Simulation summary

molybdenum [Im$\bar{3}$m], Ru-F complex (substitutional Ru and off-center substitutional F on two Mo sites), 108-site supercell, pair separation 3.30 Å, lattice-site separation 3.15 Å, 2 common host neighbors, F coordinated by 5 Mo / RPBE on rescaled r2SCAN geometries (remark: the same calculation in r2SCAN missed its lab check on indium's pairs in Cu and Ag; may include binding to the vacancy beside F) / E$_{b}$ (positive if bound): 0.250 eV
HZO [P2$_{1}$], Pd$_\text{Zr}$ center, ordered alloy / G0W0 from r2SCAN + r2SCAN relaxation energies (remark: less sure for a partly filled d or f shell; the host's gap may be too narrow; not converged with the cell's size; not checked against measurements) / trap level E$_{t}$ − E$_{v}$ (2+/0): 0.69 eV / trap level E$_{t}$ − E$_{v}$ (0/-): 2.06 eV / trap level E$_{t}$ − E$_{v}$ (-/2-): 2.82 eV / trap level E$_{t}$ − E$_{v}$ (2-/3-): 3.82 eV / trap level E$_{t}$ − E$_{v}$ (3-/4-): 4.29 eV